Calculated properties

With HSE06 on r2SCAN+rVV10 geometries, we obtain for wurtzite GaN containing 50 at.% scandium relative to total cations ((0001) film at +1% biaxial strain, one quasi-random Ga24Sc24N48 cell, uniform polarization reversal through the layered hexagonal structure) a computed Eg (at the transition state) of 2.51 eV.
Calculations on a 180° domain wall on the (110) plane of Pca2_1 Hf₀.₅Zr₀.₅O₂ (a twin that exchanges a and b, by the operation (b,-a,-c), cations ordered in planes that alternate along c) with HSE06 on r2SCAN+rVV10 geometries (remark: not checked against measurements) yield a computed Eg (of a single domain, on the supercell's k-mesh) of 5.64 eV, a computed Eg (with the walls, on the supercell's k-mesh) of 5.39 eV, a ΔEv (relative to single domain) of 0.08 eV and a ΔE_CBM (vs. single domain) of -0.17 eV.
Calculations on Hf₀.₅Zr₀.₅O₂:Ga (6.25 cat%) in the monoclinic P21/c phase with compensating V_O on 1.56% of sites (clamped to the polar phase's (111) plane at -2% biaxial strain, in its own lowest orientation, one quasi-random Hf15Zr15Ga2O63 cell) with DFT-PBEsol (remark: not checked against measurements; the monoclinic phase is strongly distorted) yield a computed Eg (counting any defect levels) of 3.86 eV.
With HSE06 on r2SCAN+rVV10 geometries, we obtain for polar orthorhombic (Pca21) Hf0.5Zr0.5O2 with Si on 6.25% of the cation sites ((111) film at 0% biaxial strain, one quasi-random Hf15Zr15Si2O64 cell, lowest unconstrained path found for polarization reversal in 32 formula units) a computed Eg (at the transition state) of 5.73 eV.
With DD-PBE0 on r2SCAN+rVV10 geometries, we obtain for the 4-formula-unit perovskite SrTiO₃ cell containing 2 Gd in place of Sr and 1 vacant Sr site (lowest arrangement found, stress-free, space group Pm) (remark: not checked against measurements; 4f levels left out) a computed Eg of 4.11 eV.
Calculations on a perovskite cell of 4 SrTiO₃ units with 3 of its strontium atoms replaced by barium (lowest arrangement found, (111) film at +2% biaxial strain, space group Pm) with DD-PBE0 on r2SCAN+rVV10 geometries (remark: not checked against measurements; for one orientation of the dopants) yield a computed Eg of 4.01 eV.
With rev-vdW-DF2 with spin-orbit coupling, we obtain for an antiparallel bilayer of MoS2 in AbA CbC stacking (sites lettered from the bottom, anions in capitals) (remark: not checked against measurements) a computed Eg of 1.32 eV.
Calculations on the perovskite polymorph of SrTiO₃ ((111) film at +3% biaxial strain, space group Cc) with DD-PBE0 on r2SCAN+rVV10 geometries (remark: not checked against measurements) yield a computed Eg of 3.74 eV.